With r2SCAN with semicore states, we obtain for an O atom (bonded to 3 Ga at 1.85 to 2.02 Å) in amorphous indium-gallium oxide (1:2 In:Ga) (non-defective cell, melt-quench realization 5) (remark: such values missed their lab check; a learned potential made the glass) a ¹⁷O quadrupolar coupling constant C_Q of 5.18 MHz. With HSE06 on r2SCAN geometries, we obtain for an O atom (bonded to 3 In and 1 Zn; 3.92 Å from the defect) at interstitial H (charge -1; as a hydroxyl; nearest metals In at 2.4 Å, In at 2.7 Å, In at 2.7 Å, In at 3.3 Å and In at 3.4 Å) in amorphous indium-zinc oxide (2:1 In:Zn) (remark: such values missed their lab check; a learned potential made the glass; it may ionize in a larger cell; metals trap two of the electrons, and in HSE06 such forms are almost never as stable as charge +1) a ¹⁷O quadrupolar coupling constant C_Q of -0.96 MHz. Calculations on an O atom (bonded to 1 In and 2 Ga; 4.00 Å from the defect) at interstitial H (charge -1; as a hydroxyl; nearest metals Ga at 2.4 Å, In at 2.5 Å, In at 2.7 Å, In at 2.9 Å and In at 3.0 Å) in amorphous indium-gallium oxide (2:1 In:Ga) with LAK on r2SCAN geometries (remark: such values missed their lab check; a learned potential made the glass; the structure isn't a minimum in HSE06; it may ionize in a larger cell; metals trap two of the electrons, and in HSE06 such forms are almost never as stable as charge +1) yield a ¹⁷O quadrupolar coupling constant C_Q of 3.51 MHz. With LAK on r2SCAN geometries, we obtain for an O atom (bonded to 3 In and 1 Ga; 3.11 Å from the defect) at interstitial H (charge -1; as H on metal; nearest metals In at 1.7 Å, Ga at 2.6 Å, In at 2.7 Å, Ga at 2.8 Å and Zn at 2.8 Å) in amorphous In-Ga-Zn oxide (In:Ga:Zn = 1:4:1) (remark: such values missed their lab check; a learned potential made the glass; usually not the lowest form at this charge) a ¹⁷O quadrupolar coupling constant C_Q of -2.71 MHz. With LAK on r2SCAN geometries, we obtain for an O atom (bonded to 2 Ga and 1 Zn; 2.89 Å from the defect) at an O vacancy holding one H (charge +1; as H on metal; the missing O was bonded to 2 Ga and 2 Zn; nearest metals Ga at 2.2 Å, Zn at 2.4 Å, Ga at 2.4 Å, Zn at 2.6 Å and Ga at 3.5 Å) in amorphous gallium-zinc oxide (2:1 Ga:Zn) (remark: such values missed their lab check; a learned potential made the glass) a ¹⁷O quadrupolar coupling constant C_Q of 3.98 MHz. Calculations on an O atom (bonded to 4 In; 3.40 Å from the defect) at interstitial H (charge -1; as H on metal; nearest metals In at 1.8 Å, In at 2.8 Å, Zn at 2.9 Å, Ga at 3.2 Å and In at 3.2 Å) in amorphous phase of In-Ga-Zn-O with 10:1:1 cation stoichiometry with LAK on r2SCAN geometries (remark: such values missed their lab check; a learned potential made the glass; usually not the lowest form at this charge; includes a lasting rearrangement of the glass) yield a ¹⁷O quadrupolar coupling constant C_Q of -2.67 MHz. With HSE06 on r2SCAN geometries, we obtain for an O atom (bonded to 1 Ga and 2 Zn; to 1 Ga and 3 Zn without the defect; 2.10 Å from the defect) at interstitial H (charge +1; as a hydroxyl; nearest metals Ga at 2.4 Å, Zn at 2.6 Å, Zn at 2.9 Å, Ga at 3.2 Å and Zn at 3.2 Å) in amorphous Ga-Zn oxide (Ga:Zn = 1:1) (remark: such values missed their lab check; a learned potential made the glass; includes a lasting rearrangement of the glass) a ¹⁷O quadrupolar coupling constant C_Q of -3.95 MHz. With LAK on r2SCAN geometries, we obtain for an O atom (bonded to 1 In, 1 Ga and 2 Zn; 3.69 Å from the defect) at interstitial H (charge -1; as H on metal; nearest metals Zn at 1.6 Å, In at 1.9 Å, Zn at 2.4 Å, Zn at 2.5 Å and Ga at 2.9 Å) in amorphous phase of In-Ga-Zn-O with 2:1:3 cation stoichiometry (remark: such values missed their lab check; a learned potential made the glass; usually not the lowest form at this charge; the sign means little, as η is near 1) a ¹⁷O quadrupolar coupling constant C_Q of -3.03 MHz. With LAK on r2SCAN geometries, we obtain for an O atom (bonded to 3 Ga; 2.01 Å from the defect) at an O vacancy with two H 4.0 and 5.8 Å away (charge +2; as one H on metal and a hydroxyl; the missing O was bonded to 3 Ga; the metals nearest to the vacant site are Ga at 2.1 Å, Ga at 2.2 Å, Ga at 2.6 Å, Ga at 2.8 Å and Ga at 3.0 Å) in amorphous indium-gallium oxide (1:5 In:Ga) (remark: such values missed their lab check; a learned potential made the glass; includes a lasting rearrangement of the glass) a ¹⁷O quadrupolar coupling constant C_Q of 5.89 MHz. Calculations on an O atom (bonded to 3 In and 1 Ga; 2.46 Å from the defect) at an O vacancy holding one H (charge -1; as H on metal; the missing O was bonded to 1 In and 2 Ga; nearest metals Ga at 1.6 Å, Ga at 1.6 Å, In at 2.3 Å, In at 3.4 Å and Ga at 3.6 Å) in amorphous indium-gallium oxide (1:1 In:Ga) with r2SCAN (remark: such values missed their lab check; a learned potential made the glass; metals trap two of the electrons, and in HSE06 such forms are almost never as stable as charge +1) yield a ¹⁷O quadrupolar coupling constant C_Q of -3.04 MHz and a quadrupolar asymmetry parameter ηQ of 0.80. Calculations on an O atom (bonded to 3 Ga at 1.83 to 1.88 Å) in amorphous gallium-zinc oxide (5:1 Ga:Zn) (non-defective cell, melt-quench realization 4) with r2SCAN with semicore states (remark: such values missed their lab check; a learned potential made the glass) yield a ¹⁷O quadrupolar coupling constant C_Q of 5.43 MHz. With HSE06 on r2SCAN geometries, we obtain for an O atom (bonded to 2 In and 2 Ga; to 1 In, 1 Ga and 1 Zn without the defect; 2.94 Å from the defect) at an O vacancy with one H 3.4 Å away (charge -1; as H on metal; the missing O was bonded to 2 In, 1 Ga and 1 Zn; the metals nearest to the vacant site are In at 1.5 Å, In at 1.8 Å, In at 2.6 Å, In at 2.8 Å and Ga at 3.4 Å) in amorphous phase of In-Ga-Zn-O with 2:3:1 cation stoichiometry (remark: such values missed their lab check; a learned potential made the glass; metals trap two of the electrons, and in HSE06 such forms are almost never as stable as charge +1) a ¹⁷O quadrupolar coupling constant C_Q of 3.85 MHz. With r2SCAN, we obtain for an O atom (bonded to 2 In and 1 Ga; 3.41 Å from the defect) at an O vacancy holding one H (charge -1; as H on metal; the missing O was bonded to 1 In, 2 Ga and 1 Zn; nearest metals Ga at 1.8 Å, Ga at 2.2 Å, In at 2.5 Å, Ga at 3.0 Å and Zn at 3.2 Å) in amorphous In-Ga-Zn oxide (In:Ga:Zn = 3:2:1) (remark: such values missed their lab check; a learned potential made the glass; it may ionize in a larger cell; metals trap two of the electrons, and in HSE06 such forms are almost never as stable as charge +1; includes a lasting rearrangement of the glass) a ¹⁷O quadrupolar coupling constant C_Q of 5.24 MHz and a quadrupolar asymmetry parameter ηQ of 0.54.